Calculated properties

Calculations on the (1 1 0) face of Mg₄ZnSn₃ in P4/mmm (11.3 Å thick film) with N12 yield an E_vac − EF of 3.62 eV.
With PBEsol, we obtain for the (1 0 0) face of La₄RuIr in Cmmm (14.1 Å thick film) an E_vac − EF of 2.70 eV.
Calculations on the (0 0 1) face of ScNiAl₂ in Cmcm (16.6 Å thick film) with r²SCAN+rVV10 yield an E_vac − EF of 4.09 eV.
With r2SCAN, we obtain for the (1 1 0) face of MnPd₄Al₅ in P4/mmm (6.4 Å thick film) an E_vac − EF of 4.70 eV.